Simulation summary

## Hf3TiO8 (I-42m)
G0W0 from r²SCAN results
computed excess of the least direct gap over the band gap by G0W0, before the exciton: 0.15 eV

## layered alpha-AlLiO₂
G0W0 from r²SCAN results
computed excess of the least direct gap over the band gap by G0W0, before the exciton: 0.11 eV

## cubic HfO₇V₂ (#205)
G0W0 from r²SCAN results
computed excess of the least direct gap over the band gap by G0W0, before the exciton: 0.02 eV

## F₆MgPb (#148)
G0W0 from r²SCAN results
computed excess of the least direct gap over the band gap by G0W0, before the exciton: 0.06 eV

## ilmenite-type MgO₃Sn
G0W0 from r²SCAN results
computed excess of the least direct gap over the band gap by G0W0, before the exciton: 0.23 eV

## Mg₃O₈V₂ (#64)
G0W0 from r²SCAN results
computed excess of the least direct gap over the band gap by G0W0, before the exciton: 0.00 eV

## defect spinel O₈Ti₃Zn₂
G0W0 from r²SCAN results
computed excess of the least direct gap over the band gap by G0W0, before the exciton: 0.04 eV

## O₂₄Ti₇Zr₅ (#7)
G0W0 from r²SCAN results
computed excess of the least direct gap over the band gap by G0W0, before the exciton: 0.01 eV